rev-vdW-DF2 gives atomic H on CO-precovered Rh(211) (9.4 CO/nm²) (slab area 1.07 × 10⁻¹⁴ cm² per cell) a shortest H-Rh distance (adsorbate H, surface Rh) of 1.81 Å.